DFT results

GGA-PBEsol run on Sn4Cu3Co (P-3m1), (10-10) surface, 10.4 Å thick finished: surface energy = 1.13 J/m²
r²SCAN run on Ag2AlGaSe2Te2 (C2) finished: computed band gap = 1.14 eV
GGA-PBEsol run on ordered Na0.5Li0.5H (P4/mmm) (remark: doubtful) finished: static dielectric constant = 88.7
PBE+D3(BJ) run on ordered AlSe0.5S0.5 (R3m), nanosheet, thickness of 2 layers (remark: doubtful) finished: ionization energy = 5.84 eV
r²SCAN run on ordered Hf1.5Zr0.5CN (I4/mmm) finished: density of states within about 0.4 eV of the Fermi level = 0.219 states/eV per atom
GGA-PBEsol run on delafossite CuYO2 (R-3m), (11-20) surface, 5.3 Å thick finished: electron affinity = 1.86 eV
GGA-PBEsol run on MnTiSr2O6 (P4/mmm) (remark: not the ground state) finished: computed band gap = 0.00 eV
GGA-PBE run on CdHgZn6Se8 (Cm) finished: hole mass (harmonic mean over directions) = 0.196 m_e, energy of mixing from CdZn3Se4 and HgZn3Se4 in the P3m1 structure = 0.026 meV/atom
PET-OMAD-S (machine-learned potential) run on Pt5PdGe3 (Amm2) finished: volume = 15.1 Å³ per atom
optB88-vdW run on C (R-3m), nanosheet, thickness of 3 layers (remark: doubtful: the cell's symmetry or starting geometry may have kept it from a lower structure) finished: cleavage energy = 0.49 J/m²
r²SCAN run on ordered Ge0.4Si0.6 (C2/m), neutral vacancy on the germanium sublattice (V(Ge)) (next to 4 Ge), supercell of 30 atoms, under silicon-rich conditions (remark: doubtful) finished: formation energy = 2.77 eV
GGA-PBE run on ZrO2, (100)-cut slab, approx. thickness 8 Å, Se instead of the outermost O (remark: doubtful: the cells may differ in a second way, such as a distortion that only some of them made, so their differences needn't come from the stated change) finished: computed smallest direct gap = 1.982 eV
r²SCAN run on Nb3B2 (P4/mbm), C substituting for B, 1 in 12 finished: substitution energy = 0.93 eV
GGA-PBE run on TaZrC2 (P4/mmm), neutral vacancy on the carbon sublattice (V(C)) (next to 2 Ta and 4 Zr), calculated in a cell of 32 atoms finished: mean outward shift of the defect site's first shell of neighbours = 0.080 Å, largest shift of a host atom = 0.151 Å
r²SCAN run on ilmenite TiFeO3 (R-3), (10-11) surface, 8.3 Å film finished: ionization energy = 4.06 eV
GGA-PBE run on SnGeSi (Ima2), (100) surface, 6.2 Å film, hydrogen-capped finished: electron affinity = 3.41 eV
PET-OMAD-S (machine-learned potential) run on In2MgS4 (Fd-3m) finished: formation energy = -0.85 eV per atom
PW91 run on ReCoB, (100) film, about 8 Å thick, with Au for the outermost Co finished: computed band gap = 0.00 eV
GGA-PBEsol run on W2MoTa3N6 (P3) finished: density = 13.69 g/cm³, mean distance to the nearest neighbour = 2.055 Å, lattice constant a = 5.151 Å, lattice constant c = 5.756 Å, mean distance from Mo to its 3 nearest neighbours = 2.019 Å, mean distance from W to its 3 nearest neighbours = 2.065 Å
MACE-MPA-0 (machine-learned potential) run on Y2Ni2BiSb (R3m), (11-20) surface, 8.9 Å film finished: surface energy = 1.09 J/m²
GGA-PBEsol run on ordered GaP0.75As0.25 (R3m), phosphorus-site tin (Sn(P)) (site 1 of 3), 1/12 substitution finished: substitution energy = 2.01 eV
HSE run on ordered Hf0.5Zr0.5O2 (P21/m), (010) surface, 7.1 Å thick finished: ionization energy = 6.86 eV
GGA-PBE run on rutile TiO2 (P42/mnm), (100) surface, 7.0 Å thick finished: surface energy = 0.73 J/m²; vs experiment: TiO2 (rutile, P42/mnm): mean surface energy = 2.2 J/m² (calorimetry)
PW91 run on ordered PbS0.2Se0.8 (I4/mmm), (110) surface, 9.1 Å thick finished: electron affinity = 3.59 eV
HSE06@PBE run on zincblende Si0.5Ge0.5, (110) surface, hydrogen-terminated film, 7.9 Å thick finished: computed smallest direct gap = 1.865 eV
GGA-PBE run on ordered Sn0.5Ge0.25Si0.25 (P3m1), (11-20) surface, hydrogen-terminated film, 6.4 Å thick finished: ionization energy = 5.00 eV
DFT-LDA run on SnGeSi2O8 (C2) finished: formation energy = -2.33 eV per atom
MACE-MPA-0 (machine-learned potential) run on NiPt2Pd3Ge3 (Pm) finished: formation energy = -0.46 eV per atom
PBE+D3(BJ) run on Sn2TaSe6 (P-3m1) finished: lattice constant a = 3.709 Å, lattice constant c = 18.20 Å
rev-vdW-DF2 run on Ag3CuHf2Sc2 (I4mm) finished: formation energy = -0.14 eV per atom
GGA-PBEsol run on MoTaN2 (P-3m1) finished: lowest optical phonon at the zone centre (negative if imaginary) = 171.4 cm⁻¹
PBE+D3 run on Hg3S2Se (Cm), (010) surface, 6.3 Å thick finished: surface energy = 0.36 J/m²